Computed values

Q: What does r²SCAN with HSE06 band edges give for substitutional Pb on the Bi site in rhombohedral BiBa2SbO6 (remark: further charges may be stable)?
A: The (+1/-1) charge transition level above the VBM is 1.03 eV and the (+1/-1) charge transition level below the CBM is 1.84 eV.